At the vdW-DF-C09 level, AgO4I (I-42m) (-1% biaxial strain in the (001) plane) shows a lowest optical phonon at the zone centre (negative if imaginary) of 69.98 cm⁻¹.

At the PBEsol level, Ta2AsP (P-6m2) (+3% uniaxial strain along [11-20]) shows a volume of 16 Å³/atom.